Calculated properties

r2SCAN+D3(BJ) run on In5Ga3Se5S3 in P3m1, Hg substituting for Ga (site 2 of 3), 16.7% Hg finished: a-axis length = 3.874 Å, c-axis lattice parameter = 32.77 Å, ⟨dNN⟩ (dopant site, 4-fold coordination) = 2.649 Å, ΔV/V (per-atom volumes) = 0.505 %
MS1 run on scandium indium nitride Sc₂InN in Cmcm finished: mean density of states in a window of roughly ±0.2 eV centred on EF = 0.652 states/eV per atom
r2SCAN+D3(BJ) run on calcium magnesium sulfide Ca₂MgS₃ in Immm finished: strong-absorption edge at α = 10 × 10⁴ cm⁻¹ = 4.144 eV, optical reflectivity at a wavelength of 589 nm = 16.26 %, index of refraction n for 589 nm light = 2.352, extinction coefficient k at 589 nm = 0.000, index of refraction n for 193 nm light = 2.627, extinction coefficient k at 193 nm = 1.347
rVV10 run on LiCdBO3 in P-1, (001) surface, 16.5 Å film finished: conduction band minimum below the vacuum level = 3.60 eV
DFT (r2SCAN) run on PdRb₂SSe in Cm finished: atomic volume = 28.1 A^3/atom
DFT-PBEsol run on tantalum tungsten nitride Ta₃W₂N₅ in Amm2, neutral W vacancy defect (Vac_W) (site 2 of 2), supercell of 50 atoms finished: mean density of states in a window of roughly ±0.4 eV centred on EF = 0.239 states/eV per atom
rev-vdW-DF2 run on Ge₃La₂Rh₄Si in P4̄m2, neutral Ge vacancy defect (Vac_Ge) (4-fold site), supercell of 40 atoms finished: mean density of states in a window of roughly ±0.4 eV centred on EF = 0.595 states/eV per atom
hybrid DFT (HSE06) run on indium gallium arsenide In₅Ga₂As₇ in P1, Ge-for-As substitution (Ge_As) (site 7 of 7), 1-in-14 replacement finished: energy of substitution = 1.59 eV
TM run on Ir₂ZnAl intermetallic in P4/mmm, neutral Ir vacancy defect (Vac_Ir), 32-atom simulation cell, with respect to the elemental phases (remark: doubtful: it includes the strain energy of another functional's geometry) finished: defect formation enthalpy ΔHf = 2.10 eV
BEEF-vdW run on TaPd₂Au intermetallic in Fmmm finished: calculated band gap Eg = 0.00 eV
hybrid DFT (HSE06) run on barium vanadium cobalt oxide BaV₂CoO₈ in P3̄, (101̄0) slab, film 8.9 angstroms in thickness (remark: doubtful: this k-mesh is coarse for a metal) finished: ionisation energy = 8.57 eV
DFT (r2SCAN) run on Ba₂BrF₂I in P4mm, neutral H in an interstitial position (Hᵢ), supercell of 24 atoms (remark: doubtful: two programs disagree under PBEsol) finished: maximum atom-resolved spin moment = 0.670 μ_B